DFT results

Nb$_{4}$Ta$_{2}$C$_{3}$ (P3m1)
functional: r²SCAN+SOC
electronic density of states near the Fermi level (within about 0.2 eV): 0.240 states/eV per atom

InSc$_{8}$ (I4/mmm)
functional: DFT (r2SCAN)
calculated density: 3.603 g/cm³
average nearest-neighbor distance ⟨d$_{NN}$⟩: 3.210 Å
lattice parameter a: 9.841 Å
lattice constant c: 4.516 Å
average nearest-neighbor distance at the 12-coordinate Sc site: 3.254 Å

PdSi$_{2}$ (Pnnm)
functional: MACE-MPA-0 (machine-learned potential)
formation energy per atom: -0.24 eV per atom

V$_{4}$Mo (I4/m)
functional: DFT-PBEsol
remark: without LO-TO splitting
maximum zone-center phonon frequency (no LO-TO splitting): 272 1/cm

ordered Cd$_{0.2}$Zn$_{0.8}$Te (R3m)
functional: optB86b-vdW+U
electron effective mass m*: 0.09 m0

MnKCsF$_{2}$Cl$_{4}$ (I-4m2)
functional: r²SCAN+SOC
remark: doubtful: it includes the strain energy of another functional's geometry
mixing energy relative to Cs$_{2}$MnF$_{2}$Cl$_{4}$ and K$_{2}$MnF$_{2}$Cl$_{4}$ in the I4/mmm structure: 14.13 meV atom⁻¹

Pt$_{3}$Ti$_{3}$Ge$_{2}$C (I-4m2)
functional: mBEEF
V/N: 16.2 Å³ per atom

Ga$_{2}$NAs (P3m1), (11-20) in-plane biaxial strain of +1%
functional: hybrid DFT (HSE06)
V/N: 16.9 Å³ per atom

In$_{2}$K (Imma)
functional: PET-OMAD-S (machine-learned potential)
lowest optical phonon frequency at Γ (imaginary shown as negative): 53.05 1/cm

Ga$_{2}$ZnMgSr (I-4m2)
functional: optB88-vdW
V/N: 22.1 Å³ per atom

Hg$_{6}$S$_{5}$Te (P3m1)
functional: DFT (r2SCAN)
calculated density: 7.501 g/cm³
average nearest-neighbor distance ⟨d$_{NN}$⟩: 2.589 Å
lattice parameter a: 4.264 Å
lattice constant c: 20.97 Å
average nearest-neighbor distance at the 4-coordinate Hg site: 2.618 Å

CsRbK2ZnSb2 (R3m), on the lattice of CsRbK2ZnAs2
functional: M05-2X
theoretical band-gap energy: 3.41 eV

hexagonal GST-147 (P-3m1), ε_[11-20] = +1.5%, uniaxial
functional: MGGAC
theoretical band-gap energy: 0.42 eV
lab value: GeSb4Te7 (amorphous): optical gap = 0.5 eV (film, optical transmission)

InB4P5 (R3m)
functional: DFT (LDA)
electronic density of states near the Fermi level (within about 0.2 eV): 0.187 states/eV per atom

Cd2OS (P3m1), at 1.5 GPa
functional: DFT (r2SCAN)
lattice parameter a: 3.831 Å
lattice constant c: 6.325 Å
calculated density: 5.637 g/cm³
average nearest-neighbor distance ⟨d$_{NN}$⟩: 2.272 Å
shortest O–neighbor distance in the first coordination shell: 2.173 Å
maximum first-shell O–neighbour separation r$_{max}$: 2.278 Å

CaAlSbO (P63mc)
functional: DFT (r2SCAN)
hole effective mass (harmonic mean over directions): 0.299 m0